Calculated properties

Within DFT-r2SCAN, ScAsO3 (space group Pnma) is found to have a G-modulus of 72 GPa and a Young's modulus of elasticity of 183 GPa.
Within DFT-r2SCAN, CaRhTeO6 (space group P312) is found to have a G-modulus of 55 GPa and a Young's modulus of elasticity of 142 GPa.
Within DFT-r2SCAN, MoS24Sc23Se23Te (space group P1) is found to have a G-modulus of 31 GPa and a Young's modulus of elasticity of 79 GPa.
Within DFT-r2SCAN, chalcopyrite InLiSe2 (space group I-42d) is found to have a G-modulus of 15 GPa and a Young's modulus of elasticity of 39 GPa.
Within r²SCAN+rVV10, In2N4SnZn (space group Pc) is found to have a G-modulus of 62 GPa and a Young's modulus of elasticity of 162 GPa.
BaS8Ta12 (space group C2) was studied in DFT-r2SCAN, where its G-modulus equals 41 GPa and its Young's modulus of elasticity equals 103 GPa.
Within r²SCAN+rVV10, Br3Sb (space group Pnma) is found to have a G-modulus of 6 GPa and a Young's modulus of elasticity of 15 GPa.
Within r²SCAN+rVV10, GeHf3N2 (space group P63/mmc) is found to have a G-modulus of 115 GPa and a Young's modulus of elasticity of 292 GPa.